Computed values

formula & space group & system & functional & remark & result \\
\hline
monoclinic HfO2 & P21/c & Sc on Hf's site next to Y on Hf's site, charge 0 & DFT (r2SCAN) & - & Bader effective charge of an individual O atom at a distance of 3.1 Å from the defect center -1.35 e; Bader effective charge of an individual O atom at a distance of 3.6 Å from the defect center -1.30 e; Bader effective charge of an individual O atom at a distance of 3.7 Å from the defect center -1.30 e; Bader effective charge of an individual O atom at a distance of 3.8 Å from the defect center -1.30 e; Bader effective charge of an individual Hf atom at a distance of 3.9 Å from the defect center 2.65 e; Bader effective charge of an individual O atom at a distance of 4.3 Å from the defect center -1.31 e \\
cubic diamond (C) & - & substitutional tungsten impurity (W$_{C}$), charge +1, 1 unpaired electron & HSE06 (partly with r2SCAN force constants) + T-matrix & not checked against measurements; leaves out scattering by the defect's spin or reorientation; rough, as its electronic state depends on the k-points; the force constants are rough & first (lowest) phonon-scattering resonance frequency, from phase shifts, whether sharp or broad 3.5 THz \\
reaction MoCp(CO)2(NO)* → MoCp(CO)2* + NO* on Mo(321) precovered with 1.8 (Cp) per nm² & - & 1.67 nm² cell & harmonic transition-state theory on rev-vdW-DF2 & this method missed its lab check on clean surfaces' barriers; the saddle has no imaginary mode on a rigid slab; may be too fast, as any rise to the separated fragments isn't counted & decadic logarithm of the reactive sticking coefficient at 300 °C in the absence of blocking by the layer 0.0 \\
aqueous Si–Si bond cleavage in SiHF$_{2}$-SiH$_{3}$ (a cluster model of silicon) by H2O with the assistance of H$_{3}$PO$_{4}$ & - & 3 further explicit waters, etchant at 1 mol/L, an alternative to the lowest path found, associative path & PBE0-D3(BJ)/SMD//B3LYP-D4 & this method missed its lab check & Δ‡G at 25 °C (greatest increase from the reactants or any preceding local minimum) 101.4 kJ/mol \\
Pca2_1 Hf$_{0.5}$Zr$_{0.5}$O$_{2}$(111) ferroelectric capacitor with Rh(111) electrodes under short-circuit boundary conditions & - & 6 cation planes thick, ordered alloy, fcc Rh strained to fit the film, abrupt single-domain model, polarization counted from cubic fluorite, polarized from bottom to top, with one O vacancy just under cation plane 6 from the bottom (by its place in the cubic fluorite), on a site that is fourfold in the bulk, one per 45 Å², neutral cell & PBEsol on r2SCAN+rVV10 geometries & not checked against measurements; includes a slide or shear of the stack & uncorrected energy cost of creating a vacancy, taking O$_{2}$ at 0 K as the reference state 5.13 eV \\
clean Cu(111) surface & - & surface Cu atom (bonded to 9 Cu, and to 2 Co of the adsorbate; level with the adsorbate-free surface's top heavy atom) beside the adsorbed product of the step CCTBA → CO* + C11H10Co2O5* (CCTBA dissociates at its Co-C bond), coverage 1.14 per nm² & r2SCAN ΔSCF on r2SCAN+rVV10 geometries & its lab check passed, but had no case like this; the product may have lower forms & E$_{B}$(Cu 2p3/2) (E$_{F}$ = 0, calibrated to one experimental line) 932.65 eV; Cu 2p3/2 binding energy shift relative to the substrate peak -0.16 eV; initial-state part of BE(Cu 2p3/2) − BE(substrate Cu 2p3/2) -0.25 eV; core-hole screening contribution to the Cu 2p3/2 BE shift relative to the substrate signal 0.09 eV \\
Si3≡Si• dangling bond near the SiO$_{2}$/Si(001) interface, model 3 & - & 0.8 Å into the Si from interface 2, total charge 0, reaction: Si• + H2O → Si-OH + H & HISS & one path at one site in one model; the bonds that change differ from those named; the released atom ends up bonded, not free; the reactants have a lower arrangement; the products have a lower arrangement; not checked against measurements & reaction energy -0.03 eV \\
polar orthorhombic (Pca21) HfO2 with Ti on 12.5% of the cation sites & - & clamped to the polar phase's (111) plane at -2% biaxial strain, in its own lowest orientation, one quasi-random Hf28Ti4O64 cell & r2SCAN+rVV10 & - & average Bader charge per Ti atom 2.36 e; average Bader charge per Hf atom 2.72 e; average Bader charge per O atom -1.34 e \\
aqueous cleavage of the Ge-Ge bond of Ge(OGeH3)2(GeH3)-GeH3 (a cluster model of germanium under its native oxide) by water & - & 3 further explicit waters, in pure water, associative path & ωB97M-V/C-PCM//B3LYP-D4 & this method missed its lab check & Gibbs free energy of the reactant complex relative to the separated reactants at 25 °C 30.5 kJ/mol; ΔG of the first intermediate (adduct) vs. separated reactants at 25 °C 103.6 kJ/mol; Gibbs energy change from the separated reactants to transition state 2 (Ge–Ge bond scission) at 25 °C 142.0 kJ/mol; Gibbs free energy of the second intermediate (bond cleaved, new group on the central atom) relative to the separated reactants at 25 °C 146.4 kJ/mol; relative Gibbs energy of the post-reaction complex (25 °C, separated reactants as zero) 6.7 kJ/mol \\
oxygen vacancy with F added, close to the interface between Al$_{2}$O$_{3}$ and Ga-terminated GaAs(001) & - & 0.1 Å into the amorphous Al2O3 from interface 1, the upper cation-terminated (001) face of GaAs against Al2O3 & HISS & one site in one model; includes a wider rearrangement of the stack; a lower structure may be missing; not checked against measurements & energy change upon passivation, with atoms supplied by or released as F$_{2}$ molecules and the Fermi energy at the center of the GaAs bandgap (negative when exothermic) -3.89 eV; passivation energy using HF, liberating 1/2 H$_{2}$, negative when exothermic, with E$_{F}$ at gap centre of GaAs -0.85 eV \\
bare Rh(111) & - & band of the Rh-Si stretch of Si bonded to three C and Rh (mixed with the skeletal bend at Si bonded to three C and Rh; one mode per cell) at the reacting site after the step SiMe3(NMe2) → SiMe3* + NMe2*, 1.0 nm² cell & rev-vdW-DF2 & the product may have lower forms & mean bond distance of the stretching bonds 2.394 Å \\
CO-precovered Ir(111) (7.8 CO per nm²) with adsorbed CH$_{2}$CH$_{2}$I & - & 1.03 nm² cell & rev-vdW-DF2 & the layer rearranges into a higher form than its reference, and a lower one may exist & shortest C–Ir bond length between adsorbate and surface 2.17 Å; shortest I–Ir bond length between adsorbate and surface 2.74 Å; longest C-H bond length in the adsorbate 1.11 Å; adsorbate C–C bond length 1.49 Å; C–I bond length in the adsorbate 2.29 Å \\
BP (F-43m) with 3.12% of the P atoms replaced by C (1.3×10²¹ cm⁻³) & - & periodic array of neutral dopants, at the undoped r2SCAN lattice, no spin-orbit coupling & TASK on r2SCAN geometries & not checked against measurements & change in VBM energy due to doping, with the host atom cores as reference 0.109 eV; band-unfolding weight of the VBM state 98 %; C contribution to the valence band maximum 2.3 %; change in CBM energy due to doping, with the host atom cores as reference 0.104 eV; Bloch spectral weight of the CB edge 99 %; C character at the bottom of the conduction band 0.3 % \\
amorphous InGaZnO_x (In/Ga/Zn molar ratio 1/3/6) & - & O atom (bonded to 3 Ga; 3.18 Å from the defect) at an O vacancy (charge +2; the missing O was bonded to 1 Ga and 2 Zn; nearest metals Zn at 1.8 Å, Ga at 2.4 Å, Zn at 2.5 Å, Zn at 2.7 Å and Ga at 2.8 Å) & DFT (r2SCAN) & not checked against measurements; a learned potential made the glass; includes a lasting rearrangement of the glass; without the cell's charged background, about 0.2 eV higher per unit of positive charge; with the core hole its sign may differ & initial-state O 1s binding energy relative to the average for oxygen in the defect-free film 0.61 eV; initial-state O 1s core-level binding energy shift relative to the same atom in the defect-free structure 0.01 eV \\
N on O's site near the interface of amorphous HfO2 on amorphous InGaZn4O7 & - & 1.7 Å into the amorphous HfO2 from interface 2, at a site bonded to 3 Hf & TASK & one site in one model; shallow levels aren't counted; includes a wider rearrangement of the stack; a more oxidized form may be more stable & stable charge state at the a-InGaZn$_{4}$O$_{7}$ VBM 5 e; charge state of lowest formation energy at the conduction band minimum of amorphous InGaZn$_{4}$O$_{7}$ -1 e \\
amorphous InGaZnO$_{4}$ with 6.9 OH/nm² & - & reaction O-Hf(NEtMe)3* + H2O → O-Hf(NEtMe)2(OH)* + HNEtMe (co-reactant's ligand exchange; following O-H* + Hf(NEtMe)4 → O-Hf(NEtMe)3* + HNEtMe; the grafted Hf is bonded to two O of the surface), 1.16 nm² cell & transition-state theory on HSE06-D3(BJ)//r2SCAN+rVV10 & r2SCAN+rVV10 missed its lab check on barriers; one patch of a glass that a learned potential made; the products lie above the transition state; the reference surface relaxed to a lower form & log10 of the rate in s⁻¹ per unoccupied site for gas-phase reactant at 1 Torr crossing the barrier at 200 °C 4.9; log10 of the rate in s⁻¹ per unoccupied site for gas-phase reactant at 1 Torr crossing the barrier at 300 °C 4.5; log10 of the rate in s⁻¹ per unoccupied site for gas-phase reactant at 1 Torr crossing the barrier at 400 °C 4.2; log10 k$_{ads}$→TS (k in s⁻¹) at 100 °C 4.9; log10 k$_{ads}$→TS (k in s⁻¹) at 200 °C 6.6; log10 k$_{ads}$→TS (k in s⁻¹) at 300 °C 7.7 \\
ordered Hf$_{0.5}$Zr$_{0.5}$O$_{2}$ & No. 7 & yttrium–vacancy complex (Y$_{Zr}$–V$_{O}$), polar orthorhombic phase, Hf and Zr in alternate (001) planes, charge 0, spin 1/2, on the O site with 1 Hf and 2 Zr at a mean 2.11 Å, about C1 symmetry, nucleus: O with 2 Hf at 2.08 to 2.16 Å, 1 Zr at 2.13 Å and 1 Y at 3.00 Å, 4.78 Å from the atom with the most spin & DD-PBE0 on HSE06 geometries & - & ¹⁷O Fermi contact term -8.07 MHz; anisotropic ¹⁷O hyperfine coupling constant b (A∥ = a + 2b) -3.43 MHz; ¹⁷O NQCC 1.26 MHz; site spin magnetisation (Voronoi-cell integration) 0.042 electrons \\
aluminum nitride (AlN) & - & zirconium–vacancy complex (Zr$_{Al}$–V$_{N}$), charge +1, spin 1/2, about Cs symmetry, nucleus: Al with 4 N at 1.87 to 1.89 Å, 3.18 Å from the atom with the most spin, mean of 2 alike & r2SCAN on HSE06 geometries & the isotropic part lacks core polarization & ²⁷Al isotropic hyperfine coupling constant 6.28 MHz; ²⁷Al anisotropic hyperfine constant b (A∥ = a + 2b) 0.64 MHz \\
reaction Ti(N(CH3)2)2Cl2* → Ti(N(CH3)2)Cl2* + N(CH3)2* on Al-terminated γ-TiAl(110) precovered with 5.8 C2H5 per nm² & - & 1.37 nm² cell & harmonic transition-state theory on RPBE//rev-vdW-DF2 & the surface itself rearranges; may include the slab's own magnetism; the layer rearranges into a higher form than its reference, and a lower one may exist; may include a further rebuilding of the surface; only an estimate, as no saddle converged; may be too fast, as any rise to the separated fragments isn't counted; the reactant is unbound in this method, so this means little & base-10 logarithm of the forward reaction rate constant in s⁻¹ at 200 °C -37.5; base-10 logarithm of the forward reaction rate constant in s⁻¹ at 300 °C -29.1; base-10 logarithm of the forward reaction rate constant in s⁻¹ at 400 °C -23.1 \\
cubic Y$_{2}$O$_{3}$ & - & calcium–nitrogen complex (Ca$_{Y}$–N$_{O}$), charge -1, spin 1/2, on the Y site with 6 O at a mean 2.28 Å, about C1 symmetry, nucleus: O with 3 Y at 2.23 to 2.29 Å and 1 Ca at 2.31 Å, 3.03 Å from the atom with the most spin & r2SCAN on HSE06 geometries & - & ¹⁷O NQCC -0.42 MHz; site spin magnetisation (Voronoi-cell integration) 0.018 electrons \\
gas-phase proton-transfer reaction WH$_{2}$Cl$_{3}$ + H$_{2}$ → WH$_{3}$Cl$_{2}$ + HCl & - & - & ωB97M-V//ωB97X-D3(BJ) & this method missed its lab check on activation energies; a structure keeps a stray imaginary mode; strong spin-orbit coupling is left out & activation enthalpy at 298 K relative to the separated reactants on the doublet surface 95.3 kJ/mol \\
gaseous RuF2(NH2) & - & name: amidodifluororuthenium & G0W0@ωB97X-D3(BJ)//ωB97X-D3(BJ) & not checked against measurements; a ground state's spin is unsure & IE of occupied level 7, numbered from the top with degenerate levels merged 13.8 eV; IE of occupied level 8, numbered from the top with degenerate levels merged 14.2 eV; IE of occupied level 9, numbered from the top with degenerate levels merged 14.6 eV; IE of occupied level 10, numbered from the top with degenerate levels merged 15.3 eV; IE of occupied level 11, numbered from the top with degenerate levels merged 15.5 eV; IE of occupied level 12, numbered from the top with degenerate levels merged 16.0 eV \\
nitrogen on the oxygen site near the interface of a-HfO$_{2}$ on a-In$_{3}$GaZn$_{2}$O$_{8}$ & - & 0.5 Å into the amorphous In3GaZn2O8 from interface 1 & TASK & one site in one model; shallow levels aren't counted; includes a wider rearrangement of the stack; a more oxidized form may be more stable & stable charge state at the a-In$_{3}$GaZn$_{2}$O$_{8}$ VBM 5 e; charge state of lowest formation energy at the conduction band minimum of amorphous In$_{3}$GaZn$_{2}$O$_{8}$ -1 e \\
amorphous In-Zn-O with In:Zn = 1:2 & - & O atom (neighbours Zn at 2.07 Å (which has 4 O), Zn at 2.12 Å (4 O), In at 2.16 Å (5 O), In at 2.20 Å (5 O); 3.0 Å from the defect) at an O vacancy holding one H (charge +1; as H on metal; the missing O was bonded to 1 In and 3 Zn; nearest metals Zn at 1.9 Å, Zn at 2.0 Å, In at 2.3 Å, Zn at 2.6 Å and Zn at 3.4 Å) & r2SCAN ΔSCF & not checked against measurements; a learned potential made the glass; without the cell's charged background, about 0.2 eV higher per unit of positive charge & O 1s BE shift vs. mean O BE of the defect-free film -0.25 eV \\
wurtzite GaN & P63mc & Ca on Ga's site, charge +1, spin 1, about Cs symmetry, nucleus: Ga with 4 N at 1.92 to 1.96 Å, 1.96 Å from the atom with the most spin, mean of 4 alike & DD-PBE0 on HSE06 geometries & - & nuclear quadrupole coupling constant (NQCC) of gallium-69 20.4 MHz; site spin magnetisation (Voronoi-cell integration) -0.007 electrons \\
the gas-phase addition Mo((CH3)3CN)2Cl2 + N2H4 → Mo((CH3)3CNH)((CH3)3CN)(NH2NH)Cl2 & - & - & transition-state theory with Eckart tunneling on ωB97M-V//ωB97X-D3(BJ) (ωB97X-V for some structures) & not checked against measurements; may be far slower at low pressure & log10 of the bimolecular rate constant in cm³/(molecule·s) at 100 °C (high-pressure limit) -23.4; log10 of the bimolecular rate constant in cm³/(molecule·s) at 200 °C (high-pressure limit) -21.9; log10 of the bimolecular rate constant in cm³/(molecule·s) at 300 °C (high-pressure limit) -20.8; log10 of the bimolecular rate constant in cm³/(molecule·s) at 400 °C (high-pressure limit) -20.0 \\
monoclinic P21/c Hf$_{0.5}$Zr$_{0.5}$O$_{2}$ with 3.12% Sr substitution on the cation sublattice and, on the O sublattice, 1.56% charge-compensating plus 3.12% uncompensated vacancies & - & stress-free, one quasi-random Zr16Hf15SrO61 cell & DFT (r2SCAN) & not checked against measurements & orientationally averaged static dielectric constant, clamped cell 19.3; ⟨ε$_{∞}$⟩ 5.17; lowest principal static dielectric constant at constant strain 16.0; intermediate principal value of the clamped static dielectric tensor 20.2; largest principal static dielectric constant at fixed strain 21.8 \\
trigonal Ni-Al compound Ni$_{2}$Al$_{3}$ & No. 164 & D513 structure, in tension along [2-1-10], other stresses relaxed & DFT (PBEsol) & not checked against measurements; in r2SCAN an instability sets in before the peak & engineering strain corresponding to the ideal tensile strength 22.5 % \\
Si(100)-2×1 fully covered by Br-Si-Si-Br dimers & - & one impact of a neutral 5 eV F atom, incident along the normal, on a line that passes 0.93 Å from Br 2.1 Å above the top and 0.70 Å from Si at the top, slab at 0 K, depths below the host's highest atom, negative above it & r2SCAN molecular dynamics & one trajectory, not a mean & projectile depth after 48.7 fs -2.99 Å; projectile depth after 58.9 fs -2.94 Å; projectile depth after 79.7 fs -2.84 Å; projectile depth after 96.3 fs -3.04 Å; projectile depth after 110.6 fs -3.58 Å; projectile depth after 138.8 fs -4.66 Å \\
the reaction CNH* → NH* + C* on Si-terminated HfSi(210) (axes b < c < a) & - & - & harmonic transition-state theory on optB88-vdW//rev-vdW-DF2 & the same calculation in rev-vdW-DF2 missed its lab check on barriers; the surface itself rearranges; a much lower path may exist & base-10 logarithm of the forward reaction rate constant in s⁻¹ at 200 °C 0.8; base-10 logarithm of the forward reaction rate constant in s⁻¹ at 300 °C 3.0; base-10 logarithm of the forward reaction rate constant in s⁻¹ at 400 °C 4.5; log10 of the backward rate constant in site⁻¹ s⁻¹ at 300 °C and unit coverages -3.7 \\
PSG with a 1:8 P:Si atomic ratio (modeled as Si$_{32}$P$_{4}$O$_{74}$) & - & reaction P-O + CH3OH → P-OCH3 + H-O of one molecule with one P-O bond, at one 1.56 Å bond picked as typical, with the attacked P bonded to 4 O, and the leaving O to 1 P and 1 Si at an angle of 124° to the bond & PBE0-D3(BJ) on r2SCAN+rVV10 geometries & not checked against measurements; the glass is a bond-switching model & reactant complex energy with respect to the isolated molecule and the empty glass 0.11 eV \\
clean rutile GeO$_{2}$(110) surface & - & etch step CH2F2(g) → CH2F (on 1 O) + F (on 1 Ge) (CH2F2 breaking its C-F bond), 1.07 nm² cell & r2SCAN+rVV10 & sensitive to the slab's thickness & outward dipole moment of the cell with the products adsorbed, relative to the unreacted surface 0.18 e Å \\